Simulation summary

| Formula | Space group | Case | Functional | Work function Φ [eV] |
|---|---|---|---|---|
| GaNb4Sb2(101) surface | I4/mcm, no. 140 | 4.5 Å film | r²SCAN | 4.46 |